Computed values

H-transfer step from adsorbed CH3CHCHCH2 to the Rh(111) surface, CH3CHCHCH2* → CH2CHCHCH2* + H*
functional: rev-vdW-DF2
remark: not checked against measurements
reaction energy (each species adsorbed separately): -0.21 eV

dissociation of an adsorbed C6 chain into CCCC* and C2* on the Ru(0001) surface, chain-C6: a chain of bare carbon atoms
functional: optB88-vdW//rev-vdW-DF2
remark: not checked against measurements
reaction energy (each species adsorbed separately): 0.04 eV